Simulation summary

Task: estimate the PET-OMAD-S (machine-learned potential) result for Al₂GaN₄Sc (P3m1).
Answer: formation energy from the elements -1.28 eV atom⁻¹